Calculated properties

r²SCAN+rVV10 gives the reaction O-H* + MoOCl4 → O-MoOCl3* + HCl on SiOCH model surface of methylated a-SiO<sub>2</sub> (2.8 Si-CH<sub>3</sub>/nm², 1.4 OH/nm²) (surface cell area 1.45 nm²) (remark: one patch of a glass that a learned potential made; the slab may have a lower form) a H–Cl separation at the saddle point for the bond that forms of 1.52 Å, a Mo–O separation at the saddle point for the bond that forms of 2.04 Å, an O–H separation at the saddle point for the bond that breaks of 1.25 Å, a Mo–Cl separation at the saddle point for the bond that breaks of 2.81 Å, a lower bound on the imaginary frequency of the transition state of 688 cm⁻¹ and a ΔZPE‡ relative to the separated reactants of -0.11 eV.
r²SCAN+rVV10 predicts that the reaction Si-H* + BCl3 → Si-BCl2* + HCl (ligand exchange on a hydrogen-ended surface) on Si(111), with one H on each top Si atom (1.15 nm² cell) has a saddle-point distance R(H···Cl) of the bond formed in the reaction of 1.60 Å, a saddle-point distance R(B···Si) of the bond formed in the reaction of 2.19 Å, a saddle-point distance R(Si···H) of the bond broken in the reaction of 1.88 Å, a saddle-point distance R(B···Cl) of the bond broken in the reaction of 2.32 Å and a lower bound on the imaginary frequency of the transition state of 698 cm⁻¹.